1. LaScRuSi2 (space group I-4m2): r²SCAN volume 19.5 Å³ per atom
2. Mo2WSe6 (space group P3m1, No. 156): r²SCAN+rVV10 shifted to the HSE06 gap refractive index at 589 nm (across c) 4.64, refractive index at 589 nm (along c) 3.26